Computed values

rev-vdW-DF2 on r²SCAN+rVV10 geometries run on non-crystalline SiOₓ of composition x = 1.75 (Si40O70 cell), one Ar atom, at the minimum-energy site of one simulation cell, centre 3.25 Å from the closest atom of the guest-free glass, closest contact Ar···O = 3.28 Å (remark: not checked against measurements; the glass is a bond-switching model) finished: solution energy (from the free gas, negative if bound) = -0.22 eV
PBEsol on r²SCAN geometries run on Ti2N (space group P42/mnm), Co on N's site (remark: not checked against measurements) finished: solution energy (against bulk Co and N2) = 6.24 eV
rev-vdW-DF2 on r²SCAN+rVV10 geometries run on vitreous HfSiO4, one Kr atom, at the minimum-energy site of one simulation cell, centre 3.32 Å from the closest atom of the guest-free glass, closest contact Kr···O = 3.38 Å (remark: not checked against measurements; a learned potential made the glass) finished: solution energy (from the free gas, negative if bound) = -0.31 eV
PBEsol on rescaled r²SCAN geometries run on Ti2AlC (space group P6_3/mmc), O at an interstitial site (O_i), energetically preferred site, O with 3 Al and 2 Ti neighbors, referenced to O2 gas (remark: not checked against measurements) finished: solution energy (without zero-point energy) = -3.90 eV, solution energy (with zero-point energy from r2SCAN) = -3.87 eV
r²SCAN+rVV10 run on H-containing amorphous SiOCN (11 at.% H, simulated as Si40O40N18C10H14), one CH4 molecule, most favorable site in one cell, center to nearest glass atom 2.76 Å before insertion, shortest contact after insertion 2.24 Å for H–H (remark: not checked against measurements; the glass is a bond-switching model) finished: solution energy (from the free gas, negative if bound) = -0.38 eV, zero-point correction to the solution energy = 0.03 eV
PBEsol on r²SCAN geometries run on tantalum mononitride (space group P-6m2), Si at the Ta position (SiTa) (remark: not checked against measurements) finished: solution energy (against bulk Si and bulk Ta) = 3.75 eV
PBEsol on r²SCAN geometries run on zirconium mononitride (space group Fm-3m), Li at the Zr position (LiZr), chemical-potential range limited by precipitation of the pure elements or by vacancies forming spontaneously, without other compounds as competing phases (remark: not checked against measurements) finished: solution energy (Zr-rich, Li from bulk Li) = 1.13 eV, solution energy (N-rich, Li from bulk Li) = -1.85 eV
RPBE on rescaled r²SCAN geometries run on tantalum disilicide (space group P6_222), fluorine trapped by the tantalum vacancy, F coordination: 2 Si, incl. E_f(V_Ta) vs. elemental Ta, F source: F2 gas (remark: not checked against measurements) finished: solution energy (without zero-point energy) = 2.01 eV, solution energy (with zero-point energy from r2SCAN) = 2.03 eV
r2SCAN meta-GGA run on TiSi (space group Pnma), N trapped at a vacancy of Ti, N next to 2 Si and 3 Ti, including the vacancy's formation, N taken from NH3 with release of H2, removed Ti referred to the pure element (remark: not checked against measurements) finished: solution energy (without zero-point energy) = 4.28 eV, solution energy (with zero-point energy) = 3.84 eV
DD-PBE0 on r²SCAN geometries run on single interstitial Rh atom in a-Al2O3, total charge +3, EF halfway between the band edges, sample mean over cells with the metal at each cell's lowest-energy site (remark: not checked against measurements; a learned potential made the glass) finished: solution energy (against a free Rh atom) = -0.41 eV
DD-PBE0 on r²SCAN geometries run on single interstitial In atom in a-Si4O5N2, total charge +1, EF halfway between the band edges, sample mean over cells with the metal at each cell's lowest-energy site (remark: not checked against measurements; a learned potential made the glass) finished: solution energy (against a free In atom) = -1.76 eV
PBEsol on rescaled r²SCAN geometries run on ScAl (space group Pm-3m), Cl at an interstitial site (Cl_i), energetically preferred site, Cl with 2 Al and 4 Sc neighbors, referenced to Cl2 gas (remark: not checked against measurements) finished: solution energy (without zero-point energy) = 0.72 eV, solution energy (with zero-point energy from r2SCAN) = 0.76 eV